binary-encounter-Bethe (BEB) theory on G0W0 levels//ωB97X-D3(BJ) run on gaseous Zn(MeCp)2, name: bis(methylcyclopentadienyl)zinc (remark: this method missed its lab check) finished: peak total electron-impact ionization cross section = 32.6 Å²